Calculated properties

NiAl₆ (#139) was studied in DFT-PBE, where its formation energy equals -0.2 eV/atom. Within DFT-PBE, ordered Hf₀.₂₅Ti₀.₇₅Si₂ (#21) (remark: doubtful: it includes the strain energy of another functional's geometry) is found to have a formation energy of -0.5 eV/atom. Within DFT (r2SCAN), ordered Hf₀.₅Zr₀.₅Si₀.₅Ge₀.₅ (#6) (remark: doubtful: it includes the strain energy of another functional's geometry) is found to have a formation energy of -0.8 eV/atom. MnPtGeSi (P21) was studied in DFT-PBE, where its formation energy equals -0.3 eV/atom. Sr2ZrPbO6 (Fm-3m) was studied in DFT-PBEsol, where its formation energy equals -2.5 eV/atom. GaAlNSb (#25) was studied in DFT-PBE, where its formation energy equals -0.2 eV/atom. ordered CdS₀.₂Te₀.₈ (#160) was studied in DFT-PBEsol (remark: doubtful: it includes the strain energy of another functional's geometry), where its formation energy equals -0.4 eV/atom. TaTiN₂ (#174) was studied in MACE-MPA-0 (machine-learned potential), where its formation energy equals -1.2 eV/atom.